Calculated properties

Compound; System; Functional; Remark; Result
Si-Si oxidation in the Si(SiH3)2(OH)-SiH3 silicon cluster model by H2O2(aq); 4 further explicit waters, etchant at 1 mol/L, multistep oxidation; LC-ωPBE-D3(BJ)/SMD//B3LYP-D4; this method missed its lab check; "Gibbs energy of the reactant complex relative to the separated reactants (25 °C) 16.9 kJ/mol; Gibbs energy of the intermediate relative to the separated reactants (adduct, 25 °C) 84.8 kJ/mol; Gibbs energy of the second transition state relative to the separated reactants (Si-O forms, Si-Si breaks, O-O breaks and H transfer, 25 °C) 106.0 kJ/mol; Gibbs energy of the product complex relative to the separated reactants (25 °C) -489.9 kJ/mol"
Si–Ge bond cleavage in Si(GeH3)2(OH)-GeH3 (a cluster model of SiGe) by aqueous F⁻ in the presence of NH4⁺; 3 further explicit waters, etchant at 1 mol/L, its parts already together, associative path; ωB97M-V/C-PCM//B3LYP-D4; this method missed its lab check; "Gibbs energy of the reactant complex relative to the separated reactants (25 °C) 24.0 kJ/mol; Gibbs energy of the first intermediate relative to the separated reactants (adduct, 25 °C) 25.5 kJ/mol; Gibbs energy of the second transition state relative to the separated reactants (Si-Ge breaks, 25 °C) 41.2 kJ/mol; Gibbs energy of the second intermediate relative to the separated reactants (with the bond broken and a new group on the center, 25 °C) 42.4 kJ/mol; Gibbs energy of the third transition state relative to the separated reactants (H transfer, 25 °C) 35.2 kJ/mol; Gibbs energy of the product complex relative to the separated reactants (25 °C) -47.4 kJ/mol"
Si–N bond-breaking reaction between H2F3⁻ and a cluster mimicking silicon nitride (Si(NH2)2(OH)-N(SiH3)2) under aqueous conditions; 3 further explicit waters, etchant at 1 mol/L, associative path; ωB97M-V/C-PCM//B3LYP-D4; this method missed its lab check; "Gibbs energy of the reactant complex relative to the separated reactants (25 °C) 12.5 kJ/mol; Gibbs energy of the first transition state relative to the separated reactants (Si-F forms and H transfer, 25 °C) 45.9 kJ/mol; Gibbs energy of the first intermediate relative to the separated reactants (adduct, 25 °C) -16.4 kJ/mol; Gibbs energy of the second transition state relative to the separated reactants (2 H transfers, 25 °C) 15.5 kJ/mol; Gibbs energy of the second intermediate relative to the separated reactants (adduct, 25 °C) -13.3 kJ/mol; Gibbs energy of the third intermediate relative to the separated reactants (adduct, 25 °C) -70.8 kJ/mol"
the aqueous oxidation of the Si-As bond of SiH2(OH)-AsH2 (a cluster model of arsenic-doped silicon) by H2O2 with F⁻; 3 further explicit waters, etchant at 1 mol/L, its parts already together, multistep oxidation; PBE0-D3(BJ)/SMD//B3LYP-D4; this method missed its lab check; "Gibbs energy of the reactant complex relative to the separated reactants (25 °C) 6.4 kJ/mol; Gibbs energy of the first transition state relative to the separated reactants (Si-F forms, 25 °C) 45.0 kJ/mol; Gibbs energy of the first intermediate relative to the separated reactants (adduct, 25 °C) 17.3 kJ/mol; Gibbs energy of the second transition state relative to the separated reactants (Si-As breaks, 25 °C) 23.3 kJ/mol; Gibbs energy of the second intermediate relative to the separated reactants (with the bond broken and a new group on the center, 25 °C) 15.8 kJ/mol; Gibbs energy of the third transition state relative to the separated reactants (As-O forms, O-O breaks and 2 H transfers, 25 °C) 65.5 kJ/mol"
aqueous-phase reaction of H2O with Si(OH)3-SiH2SiH3 (Si cluster model) that breaks the Si-Si bond; 3 further explicit waters, in pure water, associative path; r2SCAN-D4/SMD//B3LYP-D4; this method missed its lab check; "Gibbs energy of the reactant complex relative to the separated reactants (25 °C) 3.8 kJ/mol; Gibbs energy of the first intermediate relative to the separated reactants (adduct, 25 °C) 48.3 kJ/mol; Gibbs energy of the second transition state relative to the separated reactants (Si-Si breaks and H transfer, 25 °C) 80.0 kJ/mol; Gibbs energy of the second intermediate relative to the separated reactants (with the bond broken and a new group on the center, 25 °C) 44.5 kJ/mol; Gibbs energy of the third transition state relative to the separated reactants (2 H transfers, 25 °C) 45.6 kJ/mol; Gibbs energy of the product complex relative to the separated reactants (25 °C) -88.2 kJ/mol"
Si-O bond-breaking step in wet etching of low-k OSG (modeled by the Si(CH3)2(OH)-OSi(OH)3 cluster) by HF plus H3O⁺ in water; 3 further explicit waters, etchant at 1 mol/L, its parts already together, direct path with no adduct; ωB97M-V/SMD//B3LYP-D4; this method missed its lab check; "Gibbs energy of the reactant complex relative to the separated reactants (25 °C) 13.2 kJ/mol; Gibbs energy of the product complex relative to the separated reactants (25 °C) 2.6 kJ/mol"
aqueous cleavage of the In-O bond of In(OH)2(H2O)-OZn(OH)(H2O)2 (a cluster model of an oxide of In, Ga, Zn or Sn, such as IGZO or ITO) by HCl; 3 further explicit waters, etchant at 1 mol/L, its parts already together, a path on which the metal first binds the new group; ωB97M-V/C-PCM//B3LYP-D4; "this method missed its lab check; includes the metal's uptake of water; the metal may hold too few waters; forms with a further bridge, which can be much lower, were left out"; "Gibbs energy of the reactant complex relative to the separated reactants (25 °C) -95.9 kJ/mol; Gibbs energy of the first transition state relative to the separated reactants (In-Cl forms, 25 °C) -78.8 kJ/mol; Gibbs energy of the intermediate relative to the separated reactants (with the bond whole and a new group other than water on the metal, 25 °C) -106.0 kJ/mol; Gibbs energy of the second transition state relative to the separated reactants (In-O breaks, 25 °C) -73.3 kJ/mol; Gibbs energy of the product complex relative to the separated reactants (25 °C) -90.1 kJ/mol"
the aqueous cleavage of the Zr-O bond of Zr(OH)F2-OZr(OH)3 (a cluster model of ZrO2) by F⁻; 3 further explicit waters, etchant at 1 mol/L, a path on which the metal first binds the new group; ωB97M-V/C-PCM//B3LYP-D4; "this method missed its lab check; includes the metal's uptake of water; the metal may hold too few waters; forms with a further bridge, which can be much lower, were left out"; "Gibbs energy of the reactant complex relative to the separated reactants (25 °C) -120.3 kJ/mol; Gibbs energy of the first transition state relative to the separated reactants (Zr-F forms and H transfer, 25 °C) -114.0 kJ/mol; Gibbs energy of the first intermediate relative to the separated reactants (with the bond whole and a new group other than water on the metal, 25 °C) -190.9 kJ/mol; Gibbs energy of the second transition state relative to the separated reactants (H transfer, 25 °C) -149.2 kJ/mol; Gibbs energy of the second intermediate relative to the separated reactants (with the bond whole and a new group other than water on the metal, 25 °C) -209.5 kJ/mol; Gibbs energy of the third transition state relative to the separated reactants (Zr-O breaks, 25 °C) -129.9 kJ/mol"
aqueous-phase reaction of H2O with Si(OH)3-SiH(SiH3)2 (Si cluster model) that breaks the Si-Si bond; 3 further explicit waters, in pure water, associative path; LC-ωPBE-D3(BJ)/SMD//B3LYP-D4; this method missed its lab check; "Gibbs energy of the reactant complex relative to the separated reactants (25 °C) 10.6 kJ/mol; Gibbs energy of the first intermediate relative to the separated reactants (adduct, 25 °C) 52.4 kJ/mol; Gibbs energy of the second transition state relative to the separated reactants (Si-Si breaks and H transfer, 25 °C) 98.4 kJ/mol; Gibbs energy of the second intermediate relative to the separated reactants (with the bond broken and a new group on the center, 25 °C) 63.4 kJ/mol; Gibbs energy of the product complex relative to the separated reactants (25 °C) -71.8 kJ/mol"
cleavage of the Ge-H bond of GeH(SiH3)2-H (a cluster model of SiGe) by HF2⁻ with NH4⁺ in aqueous solution; 3 further explicit waters, etchant at 1 mol/L, its parts already together, direct path with no adduct; ωB97M-V/SMD//B3LYP-D4; this method missed its lab check; "Gibbs energy of the reactant complex relative to the separated reactants (25 °C) 26.4 kJ/mol; Gibbs energy of the transition state relative to the separated reactants (Ge-F forms, Ge-H breaks and H transfer, 25 °C) 132.9 kJ/mol; Gibbs energy of the product complex relative to the separated reactants (25 °C) 19.4 kJ/mol"
Si-O bond breaking by acid hydrolysis (H3O⁺, aqueous) in the SiF3-OSiH3 cluster model of SiO2; 1 further explicit water, etchant at 1 mol/L, associative path; LC-ωPBE-D3(BJ)/SMD//B3LYP-D4; "this method missed its lab check; with so few waters the separated reactants lie too high, so the etchant seems too reactive"; "Gibbs energy of the reactant complex relative to the separated reactants (25 °C) 33.0 kJ/mol; Gibbs energy of the first transition state relative to the separated reactants (Si-O forms, 25 °C) 87.4 kJ/mol; Gibbs energy of the first intermediate relative to the separated reactants (adduct, 25 °C) 76.5 kJ/mol; Gibbs energy of the second transition state relative to the separated reactants (2 H transfers, 25 °C) 107.4 kJ/mol; Gibbs energy of the product complex relative to the separated reactants (25 °C) 62.4 kJ/mol"
Ge-Si bond breaking by H2O, with assistance from H3PO4, in the water-solvated GeH(SiH3)2-SiH3 cluster model of SiGe; 3 further explicit waters, etchant at 1 mol/L, direct path with no adduct; PBE0-D3(BJ)/SMD//B3LYP-D4; this method missed its lab check; "Gibbs energy of the reactant complex relative to the separated reactants (25 °C) 33.5 kJ/mol; Gibbs energy of the product complex relative to the separated reactants (25 °C) 51.3 kJ/mol"
cleavage of the Si-H bond of SiH2(GeH3)-H (a cluster model of SiGe) by OH⁻ with N(CH3)4⁺ in aqueous solution; 3 further explicit waters, etchant at 1 mol/L, its parts already together, associative path; ωB97M-V/C-PCM//B3LYP-D4; this method missed its lab check; "Gibbs energy of the reactant complex relative to the separated reactants (25 °C) 35.7 kJ/mol; Gibbs energy of the first transition state relative to the separated reactants (Si-O forms, 25 °C) 36.1 kJ/mol; Gibbs energy of the first intermediate relative to the separated reactants (adduct, 25 °C) 0.8 kJ/mol; Gibbs energy of the second transition state relative to the separated reactants (Si-H breaks, 25 °C) 58.5 kJ/mol; Gibbs energy of the second intermediate relative to the separated reactants (with the bond broken and a new group on the center, 25 °C) 42.8 kJ/mol; Gibbs energy of the product complex relative to the separated reactants (25 °C) -68.5 kJ/mol"
aqueous cleavage of the Si-P bond of SiH2(OH)-PH2 (a cluster model of phosphorus-doped silicon) by acid hydrolysis with H3O⁺; 3 further explicit waters, etchant at 1 mol/L, direct path with no adduct; PBE0-D3(BJ)/SMD//B3LYP-D4; "this method missed its lab check; probably too high, as the hydronium must stay beside the bond"; "Gibbs energy of the reactant complex relative to the separated reactants (25 °C) 29.2 kJ/mol; Gibbs energy of the first transition state relative to the separated reactants (H transfer, 25 °C) 65.4 kJ/mol; Gibbs energy of the intermediate relative to the separated reactants (with the bond whole, 25 °C) 58.7 kJ/mol; Gibbs energy of the product complex relative to the separated reactants (25 °C) -28.8 kJ/mol"
the aqueous cleavage of the Si-As bond of SiH2(OH)-AsH2 (a cluster model of arsenic-doped silicon) by HF with H3O⁺; 3 further explicit waters, etchant at 1 mol/L, its parts already together, associative path; ωB97M-V/SMD//B3LYP-D4; this method missed its lab check; "Gibbs energy of the reactant complex relative to the separated reactants (25 °C) 22.7 kJ/mol; Gibbs energy of the first transition state relative to the separated reactants (Si-F forms and 3 H transfers, 25 °C) 53.1 kJ/mol; Gibbs energy of the first intermediate relative to the separated reactants (adduct, 25 °C) 11.9 kJ/mol; Gibbs energy of the second transition state relative to the separated reactants (H transfer, 25 °C) 51.2 kJ/mol; Gibbs energy of the second intermediate relative to the separated reactants (adduct, 25 °C) 15.9 kJ/mol; Gibbs energy of the third intermediate relative to the separated reactants (adduct, 25 °C) 26.8 kJ/mol"
Si-O bond breaking by F⁻ in the water-solvated Si(CH3)(OH)2-OSiH3 cluster model of a low-dielectric-constant organosilicate; 4 further explicit waters, etchant at 1 mol/L, associative path; PBE0-D3(BJ)/SMD//B3LYP-D4; this method missed its lab check; "Gibbs energy of the reactant complex relative to the separated reactants (25 °C) 7.7 kJ/mol; Gibbs energy of the first transition state relative to the separated reactants (Si-F forms, 25 °C) 47.3 kJ/mol; Gibbs energy of the intermediate relative to the separated reactants (adduct, 25 °C) 44.4 kJ/mol; Gibbs energy of the second transition state relative to the separated reactants (Si-O breaks, 25 °C) 63.3 kJ/mol; Gibbs energy of the product complex relative to the separated reactants (25 °C) 21.7 kJ/mol"
Si–Ge bond cleavage in Si(OH)3-Ge(SiH3)3 (a cluster model of SiGe) by HF in aqueous solution; 3 further explicit waters, etchant at 1 mol/L, associative path; r2SCAN-D4/SMD//B3LYP-D4; this method missed its lab check; "Gibbs energy of the reactant complex relative to the separated reactants (25 °C) 14.9 kJ/mol; Gibbs energy of the first transition state relative to the separated reactants (Si-F forms, 25 °C) 51.1 kJ/mol; Gibbs energy of the first intermediate relative to the separated reactants (adduct, 25 °C) 30.5 kJ/mol; Gibbs energy of the second transition state relative to the separated reactants (Si-Ge breaks, 25 °C) 32.1 kJ/mol; Gibbs energy of the second intermediate relative to the separated reactants (with the bond broken and a new group on the center, 25 °C) 5.5 kJ/mol; Gibbs energy of the third transition state relative to the separated reactants (H transfer, 25 °C) 1.9 kJ/mol"
Ge–Si bond cleavage in Ge(SiH3)(OH)F-SiH3 (a cluster model of SiGe) by HF in aqueous solution; 3 further explicit waters, etchant at 1 mol/L, associative path; ωB97M-V/SMD//B3LYP-D4; this method missed its lab check; "Gibbs energy of the reactant complex relative to the separated reactants (25 °C) 20.8 kJ/mol; Gibbs energy of the first intermediate relative to the separated reactants (adduct, 25 °C) 27.7 kJ/mol; Gibbs energy of the second transition state relative to the separated reactants (Ge-Si breaks, 25 °C) 158.1 kJ/mol; Gibbs energy of the second intermediate relative to the separated reactants (with the bond broken and a new group on the center, 25 °C) 148.4 kJ/mol; Gibbs energy of the third transition state relative to the separated reactants (2 H transfers, 25 °C) 154.5 kJ/mol; Gibbs energy of the product complex relative to the separated reactants (25 °C) -16.8 kJ/mol"
acidic hydrolysis of GeH3-H with H3O⁺ in aqueous solution (Ge–H bond scission); 3 further explicit waters, etchant at 1 mol/L, direct path with no adduct; LC-ωPBE-D3(BJ)/SMD//B3LYP-D4; this method missed its lab check; "Gibbs energy of the reactant complex relative to the separated reactants (25 °C) 31.1 kJ/mol; Gibbs energy of the transition state relative to the separated reactants (Ge-O forms, Ge-H breaks and 2 H transfers, 25 °C) 150.4 kJ/mol; Gibbs energy of the product complex relative to the separated reactants (25 °C) 29.7 kJ/mol"
the aqueous cleavage of the Si-O bond of Si(OH)2F-OSiH3 (a cluster model of SiO2) by OH⁻; 6 further explicit waters, etchant at 1 mol/L, associative path; LC-ωPBE-D3(BJ)/SMD//B3LYP-D4; this method missed its lab check; "Gibbs energy of the reactant complex relative to the separated reactants (25 °C) -30.5 kJ/mol; Gibbs energy of the first transition state relative to the separated reactants (Si-O forms, 25 °C) 16.1 kJ/mol; Gibbs energy of the first intermediate relative to the separated reactants (adduct, 25 °C) 13.2 kJ/mol; Gibbs energy of the second intermediate relative to the separated reactants (adduct, 25 °C) 26.9 kJ/mol; Gibbs energy of the third intermediate relative to the separated reactants (adduct, 25 °C) -27.6 kJ/mol; Gibbs energy of the fourth transition state relative to the separated reactants (Si-O breaks, 25 °C) 11.7 kJ/mol"
hydrolysis of the Ge–O bond in the SiGe cluster model GeH2(SiH3)-OH by H2O in aqueous solution; 3 further explicit waters, in pure water, associative path; ωB97M-V/SMD//B3LYP-D4; this method missed its lab check; "Gibbs energy of the reactant complex relative to the separated reactants (25 °C) 16.6 kJ/mol; Gibbs energy of the intermediate relative to the separated reactants (adduct, 25 °C) 104.3 kJ/mol; Gibbs energy of the product complex relative to the separated reactants (25 °C) 15.3 kJ/mol"
hydrolytic cleavage of the Si–O bond in aqueous Si(OH)3-OH; no further explicit waters, etchant at 1 mol/L, associative path; ωB97M-V/C-PCM//B3LYP-D4; this method missed its lab check; "Gibbs energy of the reactant complex relative to the separated reactants (25 °C) 4.5 kJ/mol; Gibbs energy of the first transition state relative to the separated reactants (Si-O forms, 25 °C) 110.9 kJ/mol; Gibbs energy of the intermediate relative to the separated reactants (adduct, 25 °C) 106.4 kJ/mol; Gibbs energy of the second transition state relative to the separated reactants (Si-O breaks and H transfer, 25 °C) 138.2 kJ/mol; Gibbs energy of the product complex relative to the separated reactants (25 °C) 6.0 kJ/mol"
aqueous oxidation of the Si-Si bond of SiF3-SiH2CH3 (a cluster model of carbon-doped silicon) by HO2⁻; 3 further explicit waters, etchant at 1 mol/L, multistep oxidation; ωB97M-V/SMD//B3LYP-D4; this method missed its lab check; "Gibbs energy of the reactant complex relative to the separated reactants (25 °C) 15.0 kJ/mol; Gibbs energy of the intermediate relative to the separated reactants (adduct, 25 °C) -46.3 kJ/mol; Gibbs energy of the second transition state relative to the separated reactants (Si-O forms, Si-Si breaks and O-O breaks, 25 °C) -9.1 kJ/mol; Gibbs energy of the product complex relative to the separated reactants (25 °C) -614.1 kJ/mol"
Si–Si bond breaking by HF attack on Si(OH)3-SiH2SiH3 in water (cluster model for Si); 3 further explicit waters, etchant at 1 mol/L, associative path; PBE0-D3(BJ)/SMD//B3LYP-D4; this method missed its lab check; "Gibbs energy of the reactant complex relative to the separated reactants (25 °C) 14.2 kJ/mol; Gibbs energy of the first transition state relative to the separated reactants (Si-F forms, 25 °C) 53.5 kJ/mol; Gibbs energy of the first intermediate relative to the separated reactants (adduct, 25 °C) 34.4 kJ/mol; Gibbs energy of the second transition state relative to the separated reactants (Si-Si breaks, 25 °C) 65.6 kJ/mol; Gibbs energy of the second intermediate relative to the separated reactants (with the bond broken and a new group on the center, 25 °C) 45.7 kJ/mol; Gibbs energy of the third transition state relative to the separated reactants (2 H transfers, 25 °C) 45.3 kJ/mol"
the aqueous cleavage of the Ga-O bond of GaCl2(H2O)-OGa(OH)2(H2O) (a cluster model of Ga2O3) by H2O2 (keeping its O-O bond); 3 further explicit waters, etchant at 1 mol/L, a path on which the metal first binds the new group; ωB97M-V/SMD//B3LYP-D4; "this method missed its lab check; includes the metal's uptake of water; the metal may hold too few waters; forms with a further bridge, which can be much lower, were left out"; "Gibbs energy of the reactant complex relative to the separated reactants (25 °C) -2.4 kJ/mol; Gibbs energy of the first transition state relative to the separated reactants (Ga-O forms and H transfer, 25 °C) 16.0 kJ/mol; Gibbs energy of the intermediate relative to the separated reactants (with the bond whole and a new group other than water on the metal, 25 °C) -1.5 kJ/mol; Gibbs energy of the second transition state relative to the separated reactants (Ga-O breaks, 25 °C) 28.5 kJ/mol; Gibbs energy of the product complex relative to the separated reactants (25 °C) 10.6 kJ/mol"
breaking of the Si-O bond in a cluster model of SiO2, Si(OH)2F-OSi(OH)3, on reaction with HF2⁻ in the aqueous phase; 2 further explicit waters, etchant at 1 mol/L, associative path; r2SCAN-D4/SMD//B3LYP-D4; this method missed its lab check; "Gibbs energy of the reactant complex relative to the separated reactants (25 °C) -23.2 kJ/mol; Gibbs energy of the first transition state relative to the separated reactants (Si-F forms, 25 °C) 8.0 kJ/mol; Gibbs energy of the intermediate relative to the separated reactants (adduct, 25 °C) -6.8 kJ/mol; Gibbs energy of the second transition state relative to the separated reactants (Si-O breaks and H transfer, 25 °C) 18.4 kJ/mol; Gibbs energy of the product complex relative to the separated reactants (25 °C) -22.7 kJ/mol"
hydrolysis of the Si–Ge bond in the SiGe cluster model Si(OH)3-Ge(SiH3)3 by H2O in aqueous solution; 3 further explicit waters, in pure water, associative path; ωB97M-V/C-PCM//B3LYP-D4; this method missed its lab check; "Gibbs energy of the reactant complex relative to the separated reactants (25 °C) 11.5 kJ/mol; Gibbs energy of the first intermediate relative to the separated reactants (adduct, 25 °C) 61.3 kJ/mol; Gibbs energy of the second transition state relative to the separated reactants (Si-Ge breaks and H transfer, 25 °C) 70.8 kJ/mol; Gibbs energy of the second intermediate relative to the separated reactants (with the bond broken and a new group on the center, 25 °C) 49.2 kJ/mol; Gibbs energy of the product complex relative to the separated reactants (25 °C) -64.9 kJ/mol"
the aqueous cleavage of the Si-O bond of Si(OH)2F-OH by acid hydrolysis with H3O⁺; 3 further explicit waters, etchant at 1 mol/L, associative path; ωB97M-V/SMD//B3LYP-D4; "this method missed its lab check; probably too high, as the hydronium must stay beside the bond"; "Gibbs energy of the reactant complex relative to the separated reactants (25 °C) 29.9 kJ/mol; Gibbs energy of the first intermediate relative to the separated reactants (adduct, 25 °C) 61.4 kJ/mol; Gibbs energy of the second intermediate relative to the separated reactants (adduct, 25 °C) 59.4 kJ/mol; Gibbs energy of the third intermediate relative to the separated reactants (adduct, 25 °C) 60.5 kJ/mol; Gibbs energy of the fourth transition state relative to the separated reactants (Si-O breaks, 25 °C) 62.3 kJ/mol; Gibbs energy of the product complex relative to the separated reactants (25 °C) 27.8 kJ/mol"
Al–N bond cleavage in AlCl2(H2O)-NHAl(OH)2(H2O) (a cluster model of AlN) by HF in aqueous solution; 3 further explicit waters, etchant at 1 mol/L, a path on which the metal first binds the new group; ωB97M-V/C-PCM//B3LYP-D4; "this method missed its lab check; includes the metal's uptake of water; the metal may hold too few waters; forms with a further bridge, which can be much lower, were left out"; "Gibbs energy of the reactant complex relative to the separated reactants (25 °C) -30.7 kJ/mol; Gibbs energy of the first transition state relative to the separated reactants (Al-F forms and H transfer, 25 °C) 14.2 kJ/mol; Gibbs energy of the intermediate relative to the separated reactants (with the bond whole and a new group other than water on the metal, 25 °C) -58.1 kJ/mol; Gibbs energy of the second transition state relative to the separated reactants (Al-N breaks, 25 °C) -0.4 kJ/mol; Gibbs energy of the product complex relative to the separated reactants (25 °C) -118.5 kJ/mol"
aqueous oxidation of the Si-Sb bond of Si(OH)3-SbH2 (a cluster model of antimony-doped silicon) by HO2⁻; 3 further explicit waters, etchant at 1 mol/L, multistep oxidation; ωB97M-V/C-PCM//B3LYP-D4; this method missed its lab check; "Gibbs energy of the reactant complex relative to the separated reactants (25 °C) -22.4 kJ/mol; Gibbs energy of the first transition state relative to the separated reactants (Si-O forms, 25 °C) 12.8 kJ/mol; Gibbs energy of the intermediate relative to the separated reactants (adduct, 25 °C) -9.1 kJ/mol; Gibbs energy of the second transition state relative to the separated reactants (Sb-O forms, Si-Sb breaks, O-O breaks and H transfer, 25 °C) -5.0 kJ/mol; Gibbs energy of the product complex relative to the separated reactants (25 °C) -432.8 kJ/mol"
Si-C scission of Si(OH)3-CH2F by HF2⁻ in water, modelling a low-k film before or after plasma exposure; 3 further explicit waters, etchant at 1 mol/L, associative path; r2SCAN-D4/SMD//B3LYP-D4; this method missed its lab check; "Gibbs energy of the reactant complex relative to the separated reactants (25 °C) -0.7 kJ/mol; Gibbs energy of the first transition state relative to the separated reactants (Si-F forms and H transfer, 25 °C) 32.3 kJ/mol; Gibbs energy of the intermediate relative to the separated reactants (adduct, 25 °C) 20.3 kJ/mol; Gibbs energy of the second transition state relative to the separated reactants (Si-C breaks and H transfer, 25 °C) 119.0 kJ/mol; Gibbs energy of the product complex relative to the separated reactants (25 °C) -122.2 kJ/mol"
Ge–Cl bond-breaking reaction of Ge(OH)3-Cl with HCl in water; 3 further explicit waters, etchant at 1 mol/L, its parts already together, associative path; ωB97M-V/SMD//B3LYP-D4; this method missed its lab check; "Gibbs energy of the reactant complex relative to the separated reactants (25 °C) 14.2 kJ/mol; Gibbs energy of the intermediate relative to the separated reactants (adduct, 25 °C) 25.1 kJ/mol; Gibbs energy of the product complex relative to the separated reactants (25 °C) 13.3 kJ/mol"